First-principles data

| Crystal | System | Theory | Remark | Result |
|---|---|---|---|---|
| the gas-phase ion-pair formation e⁻ + TeH(hmds) → TeH⁻ + hmds⁺ (rearranged) + e⁻ | hmds: bis(trimethylsilyl)amido | PBE0-D3(BJ)//ωB97X-D3(BJ) | not checked against measurements | thermochemical threshold energy at 0 K 5.89 eV |
| amorphous oxide of In and Zn in the atomic ratio 1:5 | O atom (neighbours Zn at 1.99 Å (which has 3 O), Zn at 2.09 Å (5 O), Zn at 2.17 Å (4 O), Zn at 2.21 Å (4 O), In at 2.23 Å (6 O); 2.63 Å from the defect) at an O vacancy holding one H (charge +1; as H on metal; the missing O was bonded to 4 Zn; nearest metals Zn at 1.9 Å, Zn at 1.9 Å, Zn at 2.1 Å, Zn at 2.6 Å and Zn at 3.2 Å) | LAK on r2SCAN geometries | such values missed their lab check; a learned potential made the glass | quadrupole coupling C_Q of ¹⁷O 1.67 MHz; field-gradient asymmetry η 0.74 |
| clean InP(110) | N atom (bonded to 2 C and Hf, and to In of the surface) of intact adsorbed HfCp(NMe2)3, adsorption density 0.68 nm⁻² | HSE06 ΔSCF on r2SCAN+rVV10 geometries | not checked against measurements | core-level N 1s binding-energy shift (relative to N bonded to 2 C and Hf in gaseous HfCp(NMe2)3, a mean over 3 such atoms) 0.47 eV |
| amorphous oxide of Ga and Zn in the atomic ratio 1:5 | Zn atom (bonded to 4 O; 3.61 Å from the defect) at an O vacancy holding two H (charge +2; as one H on metal and a hydroxyl; the missing O was bonded to 1 Ga and 3 Zn; nearest metals Ga at 1.7 Å, Zn at 2.1 Å, Zn at 2.1 Å, Zn at 2.3 Å and Zn at 3.4 Å) | r2SCAN | not checked against measurements; a learned potential made the glass; without the cell's charged background, about 0.2 eV higher per unit of positive charge; with the core hole its sign may differ | initial-state Zn 1s binding-energy shift (relative to its element's mean in the defect-free film) -0.18 eV; initial-state Zn 1s binding-energy shift (relative to the same atom without the defect) 0.03 eV |
| non-crystalline InGaZnO4 formed by cooling at 270 kelvin per picosecond | Zn atom (bonded to 4 O; 1.78 Å from the defect) at an O vacancy with one H 4.0 Å away (charge +1; as H on metal; the missing O was bonded to 1 In and 2 Zn; the metals nearest to the vacant site are Zn at 1.8 Å, In at 2.2 Å, Zn at 2.3 Å, In at 2.8 Å and Ga at 3.1 Å) | r2SCAN | such values missed their lab check; a learned potential made the glass; includes a lasting rearrangement of the glass | quadrupole coupling C_Q of ⁶⁷Zn -19.9 MHz; field-gradient asymmetry η 0.48 |
| reaction Zr(CH3O)(MeCp)2(CH3)* + H* → Zr(CH3O)(MeCp)(CH3)* + MeCpH* on Si-terminated ZrSi2(021) (axes c < a < b) | MeCpH: 1-methylcyclopentadiene | RPBE//rev-vdW-DF2 | this method puts whole depositions too far uphill | reaction energy (each species adsorbed separately) 0.47 eV |
| amorphous oxide of Ga and Zn in the atomic ratio 1:1 | O atom (neighbours Ga at 1.85 Å (which has 4 O), Ga at 1.94 Å (5 O), Ga at 2.01 Å (5 O)), sample 2, generated by quenching, no defect introduced, smeared by 1 eV, energy axis anchored to the peak position measured for ZnO | r2SCAN with a full core hole | not checked against measurements; a learned potential made the glass | peak cross-section of the O K-edge absorption (1st of 4 peaks) 1.29 Mb; peak cross-section of the O K-edge absorption (2nd of 4 peaks) 0.78 Mb; peak cross-section of the O K-edge absorption (3rd of 4 peaks) 0.66 Mb; peak cross-section of the O K-edge absorption (4th of 4 peaks) 0.68 Mb |
| single Zr adatom at an A step (with a square microfacet) of Ru(0001) | - | transition-state theory on r2SCAN+rVV10 with PBEsol's prefactor | this method missed its lab check on barriers; the slab's magnetism may be an artefact | rate per path of hopping on the terrace (25 °C) 8e+06 s⁻¹; rate per path of hopping on the terrace (100 °C) 1e+08 s⁻¹; rate per path of hopping on the terrace (250 °C) 1.8e+09 s⁻¹; rate per path of hopping on the terrace (400 °C) 8.9e+09 s⁻¹ |
| perovskite-type CaTiO3 in which lead replaces 4 of the calcium atoms in 8 formula units | single quasirandom supercell with P42mc symmetry at zero stress | r2SCAN+rVV10 | not checked against measurements; functionals give different forms of the perovskite cell; one mode may be slightly unstable | mean bond length of Ca 2.509 Å; shortest bond of Ca 2.350 Å; effective coordination number of Ca 8.1; largest displacement of Ca from its ideal site 0.71 Å; mean bond length of Pb 2.583 Å; shortest bond of Pb 2.398 Å |
| single Ir atom adsorbed on Al(111) at a biaxial strain of −3% | - | r2SCAN+rVV10 | not checked against measurements | hopping diffusion barrier in the easiest direction 0.255 eV; barrier for exchange with a surface atom 0.502 eV |
| aqueous cleavage of the Ge-Si bond of GeH2-Si on an edge of a ten-atom cage cut from silicon and capped with H, as on a (100) face, with Si elsewhere (a cluster model of SiGe) by water | neat H₂O, direct path not via an adduct, 3 added explicit H₂O | ωB97M-V/SMD//B3LYP-D4 | this method missed its lab check; rough, as its top isn't a saddle; ωB97M-V's barriers for Ge and SiGe are far above those from measured etch rates | gas-phase electronic part of the Gibbs energy barrier at 25 °C 183.2 kJ/mol; continuum solvation part of the Gibbs energy barrier at 25 °C -53.7 kJ/mol; zero-point part of the Gibbs energy barrier at 25 °C 0.3 kJ/mol; thermal enthalpy part of the Gibbs energy barrier at 25 °C 2.2 kJ/mol; entropic (-TΔS) part of the Gibbs energy barrier at 25 °C 40.7 kJ/mol |
| single Zn adatom at a close-packed step of Nb(110) | - | PBEsol | - | distance to the nearest Nb atom (at the step's foot) 2.59 Å; Bader charge (at the step's foot) -0.35 e; magnitude of its Hirshfeld spin moment (at the step's foot) 0.00 μB |